First-principles data

1. ZrLaTe3 in No. 12, tungsten atom occupying a zirconium lattice site (W_Zr), 1 in 6: MS1 electronic density of states near the Fermi level (within about 0.4 eV) 0.384 states/eV per atom
2. Pt8Au in I4/mmm, Pd substituting for Pt (next to 1 Au and 11 Pt), 1 in 24: DFT (LDA) electronic density of states near the Fermi level (within about 0.4 eV) 1.509 states/eV per atom
3. Ag7Ni in No. 225: DFT-r2SCAN (remark: doubtful) electronic density of states near the Fermi level (within about 0.4 eV) 0.342 states/eV per atom
4. V2W2S5Te3 in No. 156: DFT (LDA) electronic density of states near the Fermi level (within about 0.4 eV) 0.452 states/eV per atom, spin polarization ratio near the Fermi energy -8.28 %, maximum spin magnetic moment on a single atom 0.470 μB
5. Ni2V2Ba2As3P in No. 5: SOGGA electronic density of states near the Fermi level (within about 0.4 eV) 0.569 states/eV per atom, spin polarization ratio near the Fermi energy 38.24 %, maximum spin magnetic moment on a single atom 1.108 μB
6. BaSbAs in No. 156, aluminum atom occupying an arsenic lattice site (Al_As), 1 in 9: DFT-r2SCAN (remark: doubtful: the cells may differ in a second way, such as a distortion that only some of them made, so their differences needn't come from the stated change) electronic density of states near the Fermi level (within about 0.4 eV) 0.402 states/eV per atom
7. Mg3TiTa3N8 in R-3m: rev-vdW-DF2 electronic density of states near the Fermi level (within about 0.4 eV) 0.170 states/eV per atom
8. ZrHf3Sc4N8 in No. 166, neutral zirconium on the hafnium site (Zr_Hf), 32-atom cell: HISS electronic density of states near the Fermi level (within about 0.4 eV) 0.184 states/eV per atom
9. Zn4AgCa in No. 216, strontium atom occupying a calcium lattice site (Sr_Ca), 1 in 4: DFT-r2SCAN electronic density of states near the Fermi level (within about 0.4 eV) 0.373 states/eV per atom
10. CoTiSi in No. 189, hafnium atom occupying a titanium lattice site (Hf_Ti), 1 in 9: optPBE-vdW (remark: doubtful: the average over energy may be far from the value at the Fermi level itself, and can even change the other way) electronic density of states near the Fermi level (within about 0.4 eV) 0.716 states/eV per atom
11. Sn6Ge5Si in No. 156: r2SCAN+D3(BJ) electronic density of states near the Fermi level (within about 0.4 eV) 0.137 states/eV per atom
12. Ba4As in No. 166, strontium atom occupying a barium lattice site (Sr_Ba) (12-fold site), 1 in 28: r2SCAN+SOC electronic density of states near the Fermi level (within about 0.4 eV) 1.031 states/eV per atom
13. Fe3Mn5 in No. 65: DFT-PBEsol (remark: doubtful) electronic density of states near the Fermi level (within about 0.4 eV) 1.170 states/eV per atom, spin polarization ratio near the Fermi energy -18.79 %, maximum spin magnetic moment on a single atom 1.387 μB
14. Zr3S3Se2Te in No. 156: rev-vdW-DF2 (remark: doubtful) electronic density of states near the Fermi level (within about 0.4 eV) 0.240 states/eV per atom
15. Co3Ir3Mo2 in No. 187, manganese atom occupying a molybdenum lattice site (Mn_Mo) (site 1 of 2), 1 in 6: DFT (LDA) electronic density of states near the Fermi level (within about 0.4 eV) 1.005 states/eV per atom, spin polarization ratio near the Fermi energy 11.88 %, net spin magnetization integrated over the cell 5.392 μB, maximum spin magnetic moment on a single atom 2.239 μB
16. InMgSrBa in No. 216, zinc atom occupying a magnesium lattice site (Zn_Mg), 1 in 8: DFT-HSE06 electronic density of states near the Fermi level (within about 0.4 eV) 0.690 states/eV per atom